| Crystal | System | Functional | Remark | Top optical phonon [cm-1] |
|---|---|---|---|---|
| hcp rhenium | -0.75% biaxial strain in the (0001) plane | DFT-PBEsol | without LO-TO splitting | 120 |